Computed values

When the first transition state in the aqueous cleavage of the Si-N bond of SiF3-N(SiH3)2 (a cluster model of silicon nitride) by water (no further explicit waters, etchant at 1 mol/L, associative path; at this point: Si-O forms) is calculated with ωB97M-V/SMD//B3LYP-D4, the Wiberg bond index (WBI) for the Si-N bond to the departing group is 0.80, the IAO atomic charge at the Si centre is 2.02 e, the q_IAO(leaving N) is -1.35 e and the Wiberg bond order (WBO) of the forming silicon–oxygen bond is 0.19.
When a B atom (bonded to 3 F, and to O of the surface) of intact adsorbed BF3 on TiO2(101) (anatase, clean surface) (θ = 0.86 nm⁻²) is calculated with r2SCAN ΔSCF on r2SCAN+rVV10 geometries (remark: not checked against measurements), the B 1s BE shift from B with 3 bonded F neighbors in BF3 vapor is -3.86 eV, the B 1s binding-energy shift excluding final-state relaxation, relative to B coordinated to 3 F in gaseous BF3 is -1.28 eV and the final-state effect on the B 1s core-electron binding energy shift from B bonded to 3 F in gaseous BF3 is -2.58 eV.
We ran r2SCAN molecular dynamics on one impact of a neutral 50 eV Ar atom on (100) face of TiN with no adsorbed species (incident at 55° from the normal, on a line that passes 1.00 Å from N at the top and 0.68 Å from Ti 0.2 Å below the top, slab at 0 K, depths below the host's highest atom, negative above it) (remark: one trajectory, not a mean) and found that its instantaneous separation r between the projectile and its nearest neighbour at 26 fs is 2.01 Å, its instantaneous separation r between the projectile and its nearest neighbour at 30.5 fs is 1.65 Å, its instantaneous separation r between the projectile and its nearest neighbour at 44.7 fs is 1.64 Å, its instantaneous separation r between the projectile and its nearest neighbour at 59.2 fs is 2.44 Å, its instantaneous separation r between the projectile and its nearest neighbour at 76.9 fs is 3.06 Å and its instantaneous separation r between the projectile and its nearest neighbour at 94.6 fs is 4.12 Å.
We ran HSE06 + transition-state theory with r2SCAN prefactors on interstitial H in amorphous InGaZnO4 (cooled at 3 K/ps) (remark: a learned potential made the glass; the activation energy is too high, to judge by measurements) and found that its standard deviation among samples of the activation energy of the defect diffusivity D, charge +1, 100 to 400 °C is 0.14 eV.